Simulation summary

Compound  System  Theory  Remark  Nearest-neighbor N–O distance [Å]  N–O stretching force constant for the nearest O atom [eV/Å²]  Separation between the nitrogen atom and each of its 2 nearest zinc atoms [Å]  Stretching force constant between nitrogen and each of its 2 nearest zinc atoms [eV/Å²]
wurtzite ZnO  nitrogen interstitial, defect charge +1, spin magnetic moment 2 μB  HSE06  from a small supercell, whose images affect the defect strongly  1.25  64.0  2.06  3.9